formula, case, method, remark, "ΔE for filling V_O with ½Cl2 (q = 0 → +1, E_F = E_CBM, negative if favorable) [eV]", "ΔE for filling V_O with ½Cl2 (q = +2 → +1, E_F = E_CBM, negative if favorable) [eV]"
Cl occupying the oxygen site in amorphous 3:2:1 In-Ga-Zn oxide, site-averaged, DD-PBE0, a learned potential made the glass; not checked against measurements, -1.73, -2.38